LDA run on Ba2Pd2Al (space group Fdd2) (remark: doubtful: it includes the strain energy of another functional's geometry) finished: energy of formation = -0.58 eV/atom
PBEsol run on ordered Hg0.4Cd0.6S0.6Se0.4 (space group Imm2) finished: energy of formation = -0.42 eV/atom
PET-OMat-S (machine-learned potential) run on GdYAs2 (space group R-3m) finished: energy of formation = -1.55 eV/atom
r2SCAN+D3(BJ) run on ReW3S4Se4 (space group Imm2) finished: energy of formation = -0.69 eV/atom
MACE-MPA-0 (machine-learned potential) run on SnGe2S3 (space group P21/m) (remark: doubtful: it includes the strain energy of another functional's geometry) finished: energy of formation = -0.28 eV/atom
r2SCAN+rVV10 run on PdS2F6 (space group P-1) (remark: doubtful: it includes the strain energy of another functional's geometry) finished: energy of formation = -1.42 eV/atom
SCAN run on BaSn7P10 (space group P1) (remark: doubtful: it includes the strain energy of another functional's geometry) finished: energy of formation = -0.09 eV/atom
r2SCAN run on Sc6Zn6SnGe2 (space group C2/m) finished: energy of formation = -0.49 eV/atom